Simulation summary

r2SCAN+rVV10 gives an iron-on-tantalum substitution (7-fold site) in Ta3B4 [Immm] (substitution level 1/15) (remark: doubtful: it includes the strain energy of another functional's geometry) a substitution energy of 1.86 eV.

SCAN+rVV10 gives a gallium-on-silicon substitution (site 6 of 9) in ordered Ge2.5Si4.5C [Cm] (substitution level 1/27) (remark: doubtful: it includes the strain energy of another functional's geometry) a substitution energy of 0.76 eV.

r2SCAN+D3(BJ)-ATM+SOC gives a beryllium-on-aluminum substitution (site 3 of 3) in Al6As5Sb [P-4m2] (substitution level 1/12) (remark: doubtful: it includes the strain energy of another functional's geometry) a substitution energy of 0.94 eV.

r2SCAN+D3(BJ) predicts that a tantalum-on-zirconium substitution in ZrPt2Se6 [P-3m1] (substitution level 1/4) has a substitution energy of 2.19 eV.

DFT-PBEsol gives a germanium-on-arsenic substitution in BaMgAsH [P3m1] (substitution level 1/9) a substitution energy of 1.94 eV.

HSE06+D3(BJ) predicts that a copper-on-zinc substitution in CdSnZnO3 [P21/m] (substitution level 1/4) (remark: doubtful: it includes the strain energy of another functional's geometry) has a substitution energy of 1.67 eV.

PET-OMAD-S (machine-learned potential) gives a phosphorus-on-nitrogen substitution (site 2 of 2) in Ta2N [P-31m] (substitution level 1/9) a substitution energy of 3.09 eV.

DFT-r2SCAN gives a cadmium-on-aluminum substitution in Pt5AlSi [P4/mmm] (substitution level 1/4) (remark: doubtful) a substitution energy of 2.01 eV.